an extra Rh atom in borosilicate glass with four B to 15 Si, charge +2, Fermi level at mid-gap, mean over cells' lowest sites | PBEsol on r²SCAN geometries (remark: not checked against measurements; the glass is a bond-switching model) | solution energy referenced to bulk Rh 7.13 eV | E_sol vs. isolated Rh atom 0.46 eV
bond-breaking step that turns adsorbed CH3 into adsorbed CH2 plus hydrogen adatom on Co/Si-terminated CoSi2(110) | rev-vdW-DF2 | dTS(C-H), breaking bond 1.83 angstrom | imaginary frequency of the transition state (magnitude, rigid slab) 622 cm^-1 | net Bader charge of the adsorbate at the transition state -0.85 e | ZPE correction to Ea,fwd -0.13 eV
isolated Ga adatom on NH-terminated TiN(111) (1 ML NH on the sites of the next N layer) | r²SCAN+rVV10 (remark: this method missed its lab check on barriers; an idealized termination) | ΔE_hop, easy direction 0.388 eV
surface reaction SiH3N(CH3)2(a) → N(CH3)2(a) + SiH3(a) on Si-terminated Mo3Si(110) with I preadsorbed at 5.9 atoms nm⁻², lateral cell area: 1.35 nm² | harmonic transition-state theory on optB88-vdW//rev-vdW-DF2 (remark: the same calculation in rev-vdW-DF2 missed its lab check on clean surfaces' barriers; the layer rearranges into a higher form than its reference, and a lower one may exist; may be too fast, as any rise to the separated fragments isn't counted) | log₁₀ of the forward rate constant kf (s⁻¹) at 200 °C -15.7 | log₁₀ of the forward rate constant kf (s⁻¹) at 300 °C -11.3 | log₁₀ of the forward rate constant kf (s⁻¹) at 400 °C -8.2 | base-10 logarithm of the reaction probability per incident gas molecule at 300 °C, if not blocked by the layer -23.4
wurtzite aluminum nitride, W-for-Al substitution, q = +2, spin 1/2, defects at 1×10²⁶ m⁻³, phonon-electron scattering omitted, mean over crystal directions | PBEsol (partly with r²SCAN force constants) + T-matrix and Boltzmann transport (remark: the same calculation in r2SCAN missed its lab check on dopants that give free carriers; the defect's scattering is probably a little low; leaves out scattering by the defect's spin or reorientation; from a small supercell, whose images affect the defect strongly; the force constants are rough; sensitive to a small gap between the defect's levels) | phonon heat conductivity at a temperature of 200 K 103 W/mK | phonon heat conductivity at a temperature of 400 K 73.2 W/mK | phonon heat conductivity at a temperature of 600 K 56.5 W/mK
CaMgSi2O6 in the amorphous state, reaction Ca-O + NH3 → Ca-NH2 + H-O of one molecule with one Ca-O bond, attack at Ca in 7-fold O coordination, breaking a typical 2.41 Å bond to O, which has 1 Si and 3 Ca nearest neighbors and bond angles of 98°, 101° and 161° with that bond | PBE0-D3(BJ) on r²SCAN+rVV10 geometries (remark: not checked against measurements; a learned potential made the glass; other bonds change too; the search is unsure in glasses with a metal; includes a lasting rearrangement of the glass) | pre-reaction complex (PRC) formation energy from the free gas molecule and the empty glass host -0.04 eV
monoclinic boron carbide (Cm), Te-for-C substitution, at the 2a Wyckoff position with 6 B nearest neighbours, average distance 1.74 Å | DFT (r2SCAN) | d_min(Te–B), q = +2 1.95 angstrom | displacement of Te from the lattice site in charge state +2 0.27 angstrom | d_min(Te–B), q = 0 1.99 angstrom | displacement of Te from the lattice site in charge state 0 0.37 angstrom | d_min(Te–B), q = -2 2.07 angstrom | displacement of Te from the lattice site in charge state -2 0.98 angstrom
a-Si3N4 (4.3 F nm⁻², 4.3 NH nm⁻²), etch step (*N)2(*NH)SiF + F2(g) → (*N)2SiF2···*NHF (F2 adding across the Si-N back bond (to *NH)), Si with F at 1.59 Å and N at 1.69, 1.80 and 1.84 Å in the initial state, 1.16 nm² per cell | r²SCAN+rVV10 (remark: one patch of a glass that a learned potential made; one site of one small amorphous model; the surface is metastable, as it has a lower form) | calculated HOMO–LUMO gap of the thin slab before the step, including surface states 4.04 eV
In2O3 in the amorphous state, mean spectrum of 56 random O atoms, non-defective, convolved with a 1 eV broadening function, energies calibrated using the peak observed for ZnO | r²SCAN with a full core hole (remark: not checked against measurements; a learned potential made the glass) | O K-edge XAS peak cross-section (1st of 2 peaks) 1.03 Mb | cross section at the 2nd of 2 maxima in the O K-edge NEXAFS 0.71 Mb
a-In-Zn-O (cation ratio In:Zn = 2:1), O atom (bonded to 3 In; 3.18 Å from the defect) at interstitial H (charge +1; as a hydroxyl; nearest metals Zn at 2.3 Å, In at 2.6 Å, In at 2.7 Å, In at 2.7 Å and In at 2.8 Å) | DFT (r2SCAN) (remark: not checked against measurements; a learned potential made the glass; the structure isn't a minimum in HSE06; without the cell's charged background, about 0.2 eV higher per unit of positive charge; with the core hole its sign may differ) | initial-state contribution to the O 1s binding energy shift from the average over O atoms in the defect-free film 0.22 eV | initial-state ΔBE(O 1s) vs. the same atom without the defect 0.01 eV
ZnTe (F-43m), Ni on Zn's site, net spin 2 μB at charge 0 and 1 μB at charge -1 | DFT (r2SCAN) (remark: such values missed their lab check) | full width at half maximum of the emission band at 0 K for electron capture at charge 0 0.11 eV | 0 K emission peak width (FWHM) for capture of a VBM hole by the -1 charge state 0.11 eV
amorphous In-Ga oxide (In:Ga = 2:1), In atom (bonded to 6 O; to 5 O without the defect; 2.70 Å from the defect) at interstitial H (charge +1; as a hydroxyl; nearest metals Ga at 2.4 Å, In at 2.6 Å, Ga at 2.7 Å, In at 2.7 Å and Ga at 2.8 Å) | LAK on r²SCAN geometries (remark: such values missed their lab check, which had only other elements; a learned potential made the glass) | ¹¹⁵In quadrupolar coupling constant C_Q 300 MHz